DFT results

crystal, theory, Ge z-coordinate relative to the top atoms of the clean slab (positive towards vacuum) [Å], distance of Ge from the ideal lattice position [Å], distance between Ge and the closest Ir atom [Å], Bader charge of the germanium atom [e], maximum displacement of the host atoms [Å]
Ge in place of one Ir atom in the top plane of the stepped Ir(211) surface, rev-vdW-DF2, 0.10, 0.12, 2.71, 0.41, 0.05